{"formula": "a free-standing (01-11) film of 6 cation layers cut from hexagonal (P-3m1) La2O3", "case": "indexed on a 3.9 × 3.9 × 6.1 Å cell, 2×1 cell, with 3 HF taken up on each face per 55 Å² cell", "xc": "r2SCAN+rVV10", "remark": "not checked against measurements", "mean cation–F bond length for 2-coordinate F at the surface [angstrom]": 2.39, "mean net Bader charge of surface F coordinated to 2 metal atoms [e]": -0.81, "mean cation–F bond length for 3-coordinate F at the surface [angstrom]": 2.50, "mean net Bader charge of surface F coordinated to 3 metal atoms [e]": -0.83, "mean cation–F bond length for 5-coordinate F at the surface [angstrom]": 2.73, "mean net Bader charge of surface F coordinated to 5 metal atoms [e]": -0.84}